Calculated properties

CF₂/a-SiO₂ (dried surface, strained exposed Si, 1.4 free OH nm⁻²), coverage 0.69 × 10¹⁴ cm⁻², molecular state
functional: rev-vdW-DF2//r²SCAN+rVV10
remark: the same calculation in r2SCAN+rVV10 missed its lab check; one small patch, and a learned potential made the glass; the surface is metastable, as it has a lower form; at best metastable, as a reacted form is lower in r2SCAN+rVV10
energy of adsorption, negative when adsorption is favorable: -0.37 eV

BH₂Br(ads) on Mo(321)
functional: r²SCAN+rVV10//rev-vdW-DF2
remark: the same calculation in rev-vdW-DF2 missed its lab check; some starts fell apart, so it may be short-lived
Ead (negative = bound): -3.22 eV
formation energy E_f with respect to gaseous BH₃, HBr and H₂: -4.06 eV

Pt(MeCp)Me3 adsorbed on bare TiN(100), coverage 0.86 × 10¹⁴ cm⁻², molecular state
functional: vdW-DF2
remark: the same calculation in r2SCAN+rVV10 missed its lab check; partly dissociated, with a bond stretched by over 18%
energy of adsorption, negative when adsorption is favorable: -1.71 eV

trisilylamine adsorbed on β-Si3N4(0001) with 6.0 F and 6.0 NH per nm², coverage 0.67 × 10¹⁴ cm⁻², molecular state
functional: HSE06-D3//r²SCAN+rVV10
remark: not checked against measurements
energy of adsorption, negative when adsorption is favorable: -0.64 eV

AlMe2(OiPr) adsorbed on bare C54-TiSi2(001), coverage 0.64 × 10¹⁴ cm⁻², molecular state
functional: rev-vdW-DF2
remark: not checked against measurements; the thin slab distorts; counts from the monomer, though the vapour can be largely dimers; the surface is metastable, as it has a lower form; a bond of the surface opens
energy of adsorption, negative when adsorption is favorable: -2.41 eV

HfI₄ on clean α-MoO₃(010), coverage 0.77 × 10¹⁴ cm⁻², molecular state
functional: rev-vdW-DF2//r²SCAN+rVV10
remark: not checked against measurements; the gap nearly closes, so it's sensitive to the cell and method; at best metastable, as a reacted form is lower in r2SCAN+rVV10
energy of adsorption, negative when adsorption is favorable: -0.44 eV

SiCl₂ on the Si-terminated (110) surface of Mo₃Si
functional: rev-vdW-DF2
remark: this method missed its lab check
Ead (negative = bound): -2.38 eV
formation energy E_f with respect to gaseous HCl, SiH₄ and H₂: -2.58 eV

SiH₂Cl₂/wz-ZnO(101̄0), hydroxylated (terminal OH: 3.0 nm⁻², bridging OH: 3.0 nm⁻², H₂O: 3.0 nm⁻²), coverage 0.75 × 10¹⁴ cm⁻², molecular state
functional: rev-vdW-DF2//r²SCAN+rVV10
remark: not checked against measurements; at best metastable, as a reacted form is lower in r2SCAN+rVV10
energy of adsorption, negative when adsorption is favorable: -0.81 eV